* In2O3 (space group Ia-3) with 4.17% of the O atoms replaced by I (1.9×10²¹ cm⁻³), periodic array of neutral dopants, at the undoped r2SCAN lattice, no spin-orbit coupling: HSE06 on r²SCAN geometries (remark: not checked against measurements) Fermi level above the conduction band edge (undoped host with as many electrons in jellium) 1.774 eV
* Zn2SnO4 (P4122) with F on 1.56% of the O sites (7.7×10²⁰ cm⁻³), periodic array of neutral dopants, site beside 3 Zn and 1 Sn, at the undoped r2SCAN lattice, site symmetry 1, no spin-orbit coupling: DFT-r2SCAN (remark: not checked against measurements; another form is close in energy, and other methods may prefer it) Fermi level above the conduction band edge (undoped host with as many electrons in jellium) 0.969 eV
* rutile GeO2:Sb (P42/mnm) with Sb_Ge on 2.08% of Ge sites, 7.5×10²⁰ cm⁻³, periodic array of neutral dopants, at the undoped r2SCAN lattice, no spin-orbit coupling: DFT-r2SCAN (remark: not checked against measurements) Fermi level above the conduction band edge (undoped host with as many electrons in rigid bands) 0.896 eV, density of states at the Fermi level (undoped host with as many electrons in rigid bands) 1.5e+21 per eV per cm³
* heavily doped GaP (F-43m) with 1.56% substitution of P by Se ([Se] = 3.9×10²⁰ cm⁻³), periodic array of neutral dopants, at the undoped r2SCAN lattice, no spin-orbit coupling: LAK on r²SCAN geometries (remark: not checked against measurements; the sampled k-points may miss some valleys) Fermi level above the conduction band edge 0.132 eV
* Nb-doped α-Ga2O3 (space group R-3c), 1.56% Nb on the Ga sublattice, 6.5×10²⁰ cm⁻³, periodic array of neutral dopants, at the undoped r2SCAN lattice, no spin-orbit coupling: LAK on r²SCAN geometries (remark: not checked against measurements; dopant states pin the Fermi level, so the carrier count is an estimate) Fermi level above the conduction band edge 0.098 eV
* cubic BN (F-43m) doped with Sn on 3.12% of the B sites (2.7×10²¹ cm⁻³), periodic array of neutral dopants, at the undoped r2SCAN lattice, no spin-orbit coupling: LAK on r²SCAN geometries (remark: not checked against measurements) Fermi level above the conduction band edge 0.663 eV
* Zr-doped MgZnO2 (Pmc2₁) with 3.12% of the Mg sites replaced by Zr (6.6×10²⁰ cm⁻³), ordered alloy, periodic array of neutral dopants, at the undoped r2SCAN lattice, no spin-orbit coupling: LAK on r²SCAN geometries (remark: not checked against measurements) Fermi level above the conduction band edge (undoped host with as many electrons in rigid bands) 1.084 eV, density of states at the Fermi level (undoped host with as many electrons in rigid bands) 2.3e+21 per eV per cm³
* BP (F-43m) with a substitutional tellurium concentration of 2.7×10²¹ cm⁻³ (6.25% of the phosphorus sublattice), periodic array of neutral dopants, at the undoped r2SCAN lattice, no spin-orbit coupling: LAK on r²SCAN geometries (remark: not checked against measurements) Fermi level above the conduction band edge (undoped host with as many electrons in jellium) 0.462 eV
* Pmc21 MgZnO2 doped with 1.3×10^21 cm^-3 Zr on Mg sites (6.25% substitution), ordered alloy, periodic array of neutral dopants, at the undoped r2SCAN lattice, no spin-orbit coupling: LAK on r²SCAN geometries (remark: not checked against measurements) Fermi level above the conduction band edge (undoped host with as many electrons in jellium) 1.560 eV
* ZnO (P63mc) with V on 1.39% of the Zn sites (5.9×10²⁰ cm⁻³), periodic array of neutral dopants, at the undoped r2SCAN lattice, no spin-orbit coupling: LAK on r²SCAN geometries (remark: not checked against measurements) Fermi level above the conduction band edge (undoped host with as many electrons in rigid bands) 0.835 eV, density of states at the Fermi level (undoped host with as many electrons in rigid bands) 1.4e+21 per eV per cm³
* ZnO:Sc (P6₃mc) with [Sc] = 5.9×10²⁰ cm⁻³ (1.39% of Zn sites), periodic array of neutral dopants, at the undoped r2SCAN lattice, no spin-orbit coupling: DFT-r2SCAN (remark: not checked against measurements) Fermi level above the conduction band edge 0.854 eV
* H-doped α-Ga2O3 (space group R-3c), 1.04% H on the O sublattice, 6.5×10²⁰ cm⁻³, periodic array of neutral dopants, at the undoped r2SCAN lattice, no spin-orbit coupling: DFT-r2SCAN (remark: not checked against measurements) Fermi level above the conduction band edge (undoped host with as many electrons in jellium) 0.885 eV